First-principles data

Q: What does hybrid DFT (HSE06) give for orthorhombic CrAlZr6O2 (Amm2, #38)?
A: The mean atomic volume is 16.7 Å³ per atom.